First-principles data

1. HfO2 (space group Pca21), Si on Hf's site, net spin 1 μB at charge +1 and 0 μB at charge 0: r2SCAN meta-GGA (remark: from an extrapolated curve; such values missed their lab check) Franck–Condon energy EFC in final charge state +1, from the ground-state geometry of initial charge state 0 1.18 eV, mean number of phonons emitted (Huang–Rhys factor) on relaxing in charge state +1 from the charge 0 geometry 37